First-principles data

When SrCaS2 [I41/amd] is calculated with HSE06, the density is 3.133 g/cm³, the mean distance to the nearest neighbour is 2.874 Å, the lattice constant a is 5.891 Å, the lattice constant c is 11.72 Å and the mean distance from S to its 6 nearest neighbours is 2.941 Å. We ran HSE06 on Cd2Zn4S2Te3Se [Cm, monoclinic] and found that its density is 5.235 g/cm³, its mean distance to the nearest neighbour is 2.497 Å, its lattice constant a is 21.92 Å, its lattice constant b is 4.238 Å, its lattice constant c is 7.335 Å and its β of the conventional cell is 109.5 °. We ran r2SCAN on V12GeAs3 [Fm-3, cubic] and found that its density is 7.183 g/cm³, its mean distance to the nearest neighbour is 2.418 Å, its lattice constant a is 9.436 Å, its mean distance from Ge to its 12 nearest neighbours is 2.643 Å and its mean distance from As to its 12 nearest neighbours is 2.636 Å. When Sc4CTeS [Imma, orthorhombic] is calculated with r2SCAN, the density is 3.725 g/cm³, the mean distance to the nearest neighbour is 2.414 Å, the lattice constant a is 7.354 Å, the lattice constant b is 10.74 Å, the lattice constant c is 7.932 Å and the mean distance from Te to its 6 nearest neighbours is 2.741 Å. When Cd3Zn3TeS3Se2 [Cm, monoclinic] is calculated with HSE06, the density is 5.029 g/cm³, the mean distance to the nearest neighbour is 2.452 Å, the lattice constant a is 18.07 Å, the lattice constant b is 4.145 Å, the lattice constant c is 8.293 Å and the β of the conventional cell is 103.4 °. When ScAl2GaO6 [R3] is calculated with PBEsol, the density is 4.583 g/cm³, the mean distance to the nearest neighbour is 1.912 Å, the lattice constant a is 4.987 Å, the lattice constant c is 13.35 Å and the mean distance from Al to its 6 nearest neighbours is 1.938 Å. We ran PBEsol on Ti3Ag3S8 [R-3m] and found that its density is 4.453 g/cm³, its mean distance to the nearest neighbour is 2.421 Å, its lattice constant a is 7.077 Å, its lattice constant c is 18.66 Å and its mean distance from Ag to its 4 nearest neighbours is 2.479 Å. When CaSb [P63/mmc] is calculated with r2SCAN, the density is 4.125 g/cm³, the mean distance to the nearest neighbour is 3.190 Å, the lattice constant a is 4.889 Å, the lattice constant c is 6.295 Å and the mean distance from Sb to its nearest neighbour is 3.148 Å. We ran PBEsol on Co4Pd5PtNi2 intermetallic [P1, triclinic] and found that its density is 11.68 g/cm³, its mean distance to the nearest neighbour is 2.498 Å, its lattice constant a is 5.287 Å, its lattice constant b is 5.290 Å, its lattice constant c is 6.852 Å and its mean distance from Pd to its 12 nearest neighbours is 2.651 Å. We ran r2SCAN+rVV10 on ordered SnTe0.125S0.875 [Cm, monoclinic] and found that its density is 5.208 g/cm³, its mean distance to the nearest neighbour is 2.650 Å, its lattice constant a is 9.151 Å, its lattice constant b is 8.027 Å, its lattice constant c is 11.30 Å and its β of the conventional cell is 90.13 °. When the lanthanum gallium silicide La2GaSi5 [Amm2, orthorhombic] is calculated with r2SCAN, the density is 4.999 g/cm³, the mean distance to the nearest neighbour is 2.658 Å and the mean distance from Si to its 6 nearest neighbours is 2.643 Å. We ran PBEsol on ordered MgIn0.5Ga0.5 [F222, orthorhombic] and found that its density is 4.674 g/cm³, its mean distance to the nearest neighbour is 3.020 Å, its mean distance from In to its 12 nearest neighbours is 3.084 Å and its mean distance from Mg to its 12 nearest neighbours is 3.084 Å. When Y3Sc2AlIn2N8 [P2/m, monoclinic] is calculated with PBEsol, the density is 6.060 g/cm³, the mean distance to the nearest neighbour is 2.254 Å, the lattice constant a is 5.682 Å, the lattice constant b is 3.302 Å, the lattice constant c is 10.74 Å and the β of the conventional cell is 99.69 °. When Cr3Fe2Al6 intermetallic [Immm, orthorhombic] is calculated with PBEsol, the density is 4.726 g/cm³, the mean distance to the nearest neighbour is 2.510 Å, the lattice constant a is 4.188 Å, the lattice constant b is 5.733 Å, the lattice constant c is 12.57 Å and the mean distance from Fe to its 8 nearest neighbours is 2.553 Å. We ran r2SCAN on the magnesium zinc nitride Mg3ZnN [Pm-3m, cubic] and found that its density is 3.294 g/cm³, its mean distance to the nearest neighbour is 2.301 Å, its lattice constant a is 4.250 Å and its mean distance from Mg to its 2 nearest neighbours is 2.125 Å. We ran r2SCAN+D3(BJ) on PdTa2S4TeSe [Cm, monoclinic] and found that its density is 7.013 g/cm³, its mean distance to the nearest neighbour is 2.444 Å, its lattice constant a is 12.56 Å, its lattice constant b is 3.316 Å, its lattice constant c is 10.05 Å and its β of the conventional cell is 114.6 °. When Pd20AgAu3 [I4/mmm] is calculated with r2SCAN, the density is 12.76 g/cm³, the mean distance to the nearest neighbour is 2.762 Å, the lattice constant a is 5.565 Å, the lattice constant c is 23.75 Å, the mean distance from Au to its 12 nearest neighbours is 2.828 Å and the mean distance from Ag to its 12 nearest neighbours is 2.828 Å. When PbGeSn4S4TeSe [Cm, monoclinic] is calculated with r2SCAN, the density is 5.296 g/cm³, the mean distance to the nearest neighbour is 2.650 Å, the lattice constant a is 6.224 Å, the lattice constant b is 18.04 Å, the lattice constant c is 12.22 Å and the β of the conventional cell is 95.26 °. When ZrW2CrMo2N6 [P312] is calculated with PBEsol, the density is 10.96 g/cm³, the mean distance to the nearest neighbour is 2.140 Å, the lattice constant a is 4.942 Å, the lattice constant c is 5.636 Å, the mean distance from Mo to its 6 nearest neighbours is 2.177 Å and the mean distance from Cr to its 6 nearest neighbours is 2.141 Å. When CsCd2BO3Cl2 [R32, rhombohedral] is calculated with PBEsol, the density is 3.411 g/cm³, the mean distance to the nearest neighbour is 2.020 Å, the lattice constant a is 5.284 Å, the lattice constant c is 29.45 Å and the mean distance from Cd to its 3 nearest neighbours is 2.171 Å. When ZnHg5Te6 [P31m] is calculated with r2SCAN, the density is 7.395 g/cm³, the mean distance to the nearest neighbour is 2.766 Å, the lattice constant a is 7.941 Å, the lattice constant c is 7.541 Å, the mean distance from Zn to its 4 nearest neighbours is 2.664 Å and the mean distance from Hg to its 4 nearest neighbours is 2.847 Å. We ran HSE06 on ZnCoTe2O6 [P2_1/c, monoclinic] and found that its density is 6.476 g/cm³, its mean distance to the nearest neighbour is 1.939 Å, its lattice constant a is 5.374 Å, its lattice constant b is 6.011 Å, its lattice constant c is 9.252 Å and its β of the conventional cell is 125.3 °. We ran r2SCAN on HgZnCd3STe4 [P1, triclinic] and found that its density is 6.019 g/cm³, its mean distance to the nearest neighbour is 2.607 Å, its mean distance from Zn to its 4 nearest neighbours is 2.584 Å and its mean distance from Cd to its 4 nearest neighbours is 2.771 Å. When TlSbTe2 [C2/m, monoclinic] is calculated with r2SCAN, the density is 7.056 g/cm³, the mean distance to the nearest neighbour is 3.179 Å and the mean distance from Sb to its 6 nearest neighbours is 3.100 Å. In experiments on TlSbTe2 (R-3m), the density is 7.26 g/cm³. We ran HSE06 on the scandium gallium aluminum nitride ScGa2AlN4 [Ama2, orthorhombic] and found that its density is 4.684 g/cm³, its mean distance to the nearest neighbour is 1.944 Å, its lattice constant a is 6.450 Å, its lattice constant b is 6.450 Å, its lattice constant c is 9.117 Å and its mean distance from Sc to its 4 nearest neighbours is 2.074 Å. When the tin oxide SnO2 [I4_1/amd, tetragonal] is calculated with r2SCAN, the density is 2.898 g/cm³, the mean distance to the nearest neighbour is 1.914 Å and the mean distance from Sn to its 4 nearest neighbours is 1.914 Å. In the lab, SnO2 (phase not stated) shows a density of 6.95 g/cm³ (tetragonal). We ran r2SCAN on Sc2IrNiPt2 intermetallic [C2/m, monoclinic] and found that its density is 12.58 g/cm³, its mean distance to the nearest neighbour is 2.625 Å, its lattice constant a is 8.471 Å, its lattice constant b is 5.287 Å, its lattice constant c is 5.033 Å and its β of the conventional cell is 121.1 °. When the manganese vanadium silicide Mn3V3Si2 [Pn-3m, cubic] is calculated with PBEsol (remark: doubtful), the density is 6.604 g/cm³, the mean distance to the nearest neighbour is 2.481 Å, the lattice constant a is 5.729 Å, the mean distance from Mn to its 8 nearest neighbours is 2.481 Å and the mean distance from V to its 8 nearest neighbours is 2.481 Å. When V6CrMo3Al2 [I4mm] is calculated with r2SCAN, the density is 6.916 g/cm³, the mean distance to the nearest neighbour is 2.589 Å, the lattice constant a is 4.358 Å, the lattice constant c is 17.68 Å, the mean distance from Cr to its 8 nearest neighbours is 2.597 Å and the mean distance from Mo to its 8 nearest neighbours is 2.614 Å. When Fe2CoNiPt2 intermetallic [Amm2, orthorhombic] is calculated with r2SCAN, the density is 13.35 g/cm³, the mean distance to the nearest neighbour is 2.459 Å, the mean distance from Co to its 11 nearest neighbours is 2.606 Å and the mean distance from Ni to its 11 nearest neighbours is 2.607 Å. We ran HSE06 on Ag4Hg2SiGeS8 [Pm, monoclinic] and found that its density is 5.384 g/cm³, its mean distance to the nearest neighbour is 2.314 Å, its lattice constant a is 6.650 Å, its lattice constant b is 7.766 Å, its lattice constant c is 7.105 Å and its β of the conventional cell is 90.16 °. When the scandium copper silver selenide Sc3CuAg2Se6 [P-31m, trigonal] is calculated with r2SCAN, the density is 5.844 g/cm³, the mean distance to the nearest neighbour is 2.726 Å, the lattice constant a is 6.721 Å, the lattice constant c is 6.450 Å, the mean distance from Cu to its 6 nearest neighbours is 2.758 Å and the mean distance from Ag to its 6 nearest neighbours is 2.813 Å.